| crystal | symmetry | system | experimental value | theory | result |
|---|---|---|---|---|---|
| V6CrOs3Ru2 | Immm | - | - | r²SCAN | formation enthalpy -0.33 eV per atom |
| MgSrBaH₆ | P3m1 | - | - | HSE | Ba₂MgH₆–Sr₂MgH₆ mixing energy (P3̄m1 endmembers as reference) 9.814 meV per atom |
| AlB2-type TaB2 | P6/mmm | - | formation enthalpy = -209.2 kJ/mol (298 K) | PET-OMat-S (machine-learned potential) | formation enthalpy -0.64 eV per atom |
| Sn₂Ru₃Sc | P3̄m1 | (101̄0) surface, d_slab = 11.7 Å | - | BEEF-vdW | vacuum work function 4.18 eV |